crystal; space group; system; theory; work function Φ [eV]
MgHfN2; R-3m; (10-10) surface, slab thickness = 4.6 Å; DFT-PBEsol; 3.56
PdAuSn; I4mm; (110) surface, 12.5 Å film; DFT-PBEsol; 4.69